optB88-vdW on rev-vdW-DF2 geometries run on bare Ni(111), ordered monolayer of the alcohol C4H10O (R-OH → RO* + ½ H2, R = butyl), 3.85 molecules per nm², 1 per cell (remark: not checked against measurements; noisy by about 0.05 eV) finished: work function of the uncoated surface = 5.39 eV
DD-RSH-CAM run on rhombohedral Bi2Se3 [R-3m], C on Bi's site finished: distance from the C atom to its nearest neighbour, Se (charge +1) = 1.85 Å, displacement of the C atom from the lattice site (charge +1) = 1.22 Å
HSE06+D3(BJ)//r²SCAN+rVV10 run on Re_6 on single-layer MoTe₂, lowest form found, unreacted with the surface (remark: the same calculation in r2SCAN+rVV10 missed its lab check; an atom lies within the surface; includes the cost of raising sunken adatoms to the surface; rests on an intact structure that is metastable against reacting with the surface; the program warned about an electronic state) finished: binding energy per atom against isolated adatoms (positive if bound) = -0.53 eV
RPBE run on diffusion of sulfur along the Σ5 (310)[001] symmetrical tilt grain boundary in body-centered cubic molybdenum (remark: the same calculation in r2SCAN missed its lab check) finished: segregation energy from its most stable site in bulk Mo (negative if bound) = -2.01 eV
PBEsol on r²SCAN+rVV10 geometries run on Pca2_1 HfO₂ (011) slab in vacuum (8 cation layers), polar axis c, with 1 × (O replaced by NH) on each face per 37 Å² cell (remark: not checked against measurements; includes the effect of the field from its faces' net charge; the bare film is only metastable; it may have no barrier to the lower form; only metastable) finished: energy change from the bare film (per O replaced by NH, taking up NH3 and giving off H2O, negative if favorable) = 0.931 eV
r²SCAN+rVV10 run on amorphous SiO2 with 4.1 OH per nm², band of the antisymmetric deformation of CH3 bonded to N (2 modes per cell) at the reacting site after the step (O)2Hf(NEtMe)2* + H2O → (O)2Hf(NEtMe)(OH)* + HNEtMe (earlier: Hf(NEtMe)4 binds at O-H and loses NEtMe as HNEtMe, then the grafted group loses NEtMe as HNEtMe to another O-H), 1.5 nm² cell (remark: one small patch, and a learned potential made the glass; the product may have lower forms) finished: share of the named motion in the band = 77 %
r²SCAN+rVV10 run on (0001)-oriented α-Al₂O₃ with a hydroxylated surface (15.3 bridging OH sites/nm²), loss peak (mostly the antisymmetric deformation of CH3 bonded to Si) in the infrared difference spectrum (after less before, reacting groups only, field normal to the surface, 20 cm-1 line width) of the step O-SiMe3* + Al2Me6 → O-Al2Me5* + SiMe4 (earlier: SiMe3(NMe2) binds at O-H and loses NMe2 as HNMe2), 1.4 nm² cell (remark: such values missed their lab check in r2SCAN+rVV10; the product may have lower forms) finished: harmonic wavenumber = 1490 cm-1
binary-encounter-Bethe (BEB) theory on Hartree-Fock orbitals with an ωB97M-V threshold run on gaseous TaH2Cl, name: chlorodihydridotantalum (remark: not checked against measurements) finished: electron-impact ionization rate coefficient (Maxwellian electrons, kT = 2 eV) = 3.7e-16 m³/s, electron-impact ionization rate coefficient (Maxwellian electrons, kT = 3 eV) = 2.6e-15 m³/s
rev-vdW-DF2 run on Al–F bond cleavage in Al(CH₃CH(CH₂)CH₃)2F* to give Al(CH₃CH(CH₂)CH₃)2* and F* on the Al-terminated (100) surface of NiAl finished: Al-F distance in the transition state (breaking bond) = 3.42 Å, magnitude of the transition state's imaginary frequency (rigid slab) = 25 cm-1, zero-point correction to the forward barrier = -0.02 eV
r²SCAN on r²SCAN+rVV10 geometries run on bare monoclinic-phase ZrO₂ (1̄11) substrate, surface O atom (bonded to 2 Zr, and to Si of the adsorbate; 0.1 Å above the adsorbate-free surface's top heavy atom) beside intact adsorbed SiH(NMe2)3, coverage 0.75 per nm² finished: Bader charge of O (ground state) = -1.48 e, Bader charge of O (with the core hole, counting its charge) = -0.88 e
PBEsol on rescaled r²SCAN geometries run on Al₃Ni₂ [P3̄m1, No. 164], B trapped at a vacancy of Ni, B next to 8 Al and 3 Ni (remark: not checked against measurements; the lowest interstitial has a host atom off its site, which may take a high barrier to reach; in the undisturbed crystal it would dissolve less, bind to vacancies more strongly and perhaps move faster) finished: binding energy of interstitial B to the vacancy (positive if they attract, without zero-point energy) = 1.19 eV, binding energy of interstitial B to the vacancy (positive if they attract, with zero-point energy from r2SCAN) = 1.19 eV
r2SCAN run on amorphous Ga-Zn-O with Ga:Zn = 1:2, Ga atom (bonded to 4 O; to 5 O without the defect; 2.38 Å from the defect) at an O vacancy (charge 0; the missing O was bonded to 2 Ga and 1 Zn; nearest metals Zn at 1.5 Å, Ga at 1.9 Å, Ga at 2.4 Å, Ga at 2.9 Å and Zn at 3.2 Å) (remark: such values missed their lab check; a learned potential made the glass; includes a lasting rearrangement of the glass) finished: quadrupole coupling C_Q of ⁷¹Ga = 30.6 MHz, field-gradient asymmetry η = 0.12
harmonic transition-state theory on rev-vdW-DF2 run on reaction Ru(Me-amd)2(CO)2* → Ru(Me-amd)(CO)2* + Me-amd* on Ru(0001), Me-amd: N,N'-dimethylacetamidinate (remark: this method missed its lab check on barriers; a ligand is bound by another atom than usual; DFT didn't follow the whole path) finished: log10 of the backward rate constant in s⁻¹ (300 °C, per site at unit coverages) = 4.1
DD-r²SCAN run on 4H-SiC [P63mc], C on Si's site next to Mg on Si's site, in its lowest form at each charge (remark: the spin is unsure; not checked against measurements) finished: relaxation volume (charge 0) = 2.8 Å³, slope of the formation energy with tensile biaxial strain in the (001) plane (charge 0) = -122 meV/%, slope of the formation energy with tensile strain under uniaxial stress along [100] (charge 0, minimum over orientations) = -112 meV/%, slope of the formation energy with tensile strain under uniaxial stress along [100] (charge 0, maximum over orientations) = 60 meV/%
r²SCAN+rVV10 run on Ge(111), with one H on each top Ge atom, after replacing 0.8 H per nm² by Br, reaction H(surface) + 1/2 Br2(g) → Br(surface) + 1/2 H2(g), 1.25 nm² cell (remark: this method missed its lab check on metals) finished: mean reaction energy (from zero up to this coverage) = -1.46 eV
HSE06 on r²SCAN geometries run on GaP [F4̄3m, No. 216], recoiling Ga atom, bonded to 4 P, 144-atom cell at 0 K, kicked along [-1 1 0.2], 43° from pointing at a bonded neighbour, on a line that passes 0.5 Å from the Ga atom 3.8 Å ahead, one trajectory after a recoil of 13.1 eV (remark: not checked against measurements) finished: energy stored in the relaxed damage = 6.54 eV